DFT results

La-Ag-Ga compound LaAg₃Ga₂ (space group Cmmm); r2SCAN; abs. cross section per particle volume (small sphere in water, 400–700 nm): 20 μm²/μm³; abs. cross section per particle volume (small sphere in water, 700–1350 nm): 5.8 μm²/μm³